Computed values

surface-bound SiH3 on the (321) facet of molybdenum, simulation cell of 1.11 nm² in the surface plane by rev-vdW-DF2 -> mean formation energy per adsorbate (0.9 per nm², against SiH4(g) and H2(g)) -2.44 eV, mean formation energy per adsorbate (2.7 per nm², against SiH4(g) and H2(g)) -2.46 eV, mean formation energy per adsorbate (7.2 per nm², against SiH4(g) and H2(g)) -1.96 eV, mean formation energy per adsorbate (8.1 per nm², against SiH4(g) and H2(g)) -1.76 eV, mean formation energy per adsorbate (10.8 per nm², against SiH4(g) and H2(g)) -1.10 eV